DFT results

We ran r²SCAN on CoPdCu2N (P4/mmm) (-4.5% biaxial strain in the (001) plane) and found that its largest atomic spin magnetic moment is 1.726 Bohr magnetons.
When Cs2PuCl6 (P-3m1) is calculated with PBEsol, the largest atomic spin magnetic moment is 3.954 Bohr magnetons.
When NiRhF<sub>6</sub> (R-3) ((0001) biaxial strain, ε = +1.2%) is calculated with MS0, the largest atomic spin magnetic moment is 1.794 Bohr magnetons.
We ran r2SCAN-L on SrVF6 (R-3m) and found that its largest atomic spin magnetic moment is 0.940 Bohr magnetons.
We ran M06-SX on ZrMoSe<sub>2</sub>Te<sub>2</sub> (P2/m) and found that its largest atomic spin magnetic moment is 1.618 Bohr magnetons.
We ran HSE06 on CsNaMoCl<sub>6</sub> (P312) and found that its largest atomic spin magnetic moment is 1.710 Bohr magnetons.
When Mg2VO4 (C2/m) is calculated with optB86b-vdW+U, the largest atomic spin magnetic moment is 1.021 Bohr magnetons.
We ran r²SCAN on CaInCrF6 (P312) (on the lattice of CaInVF6) and found that its largest atomic spin magnetic moment is 2.562 Bohr magnetons.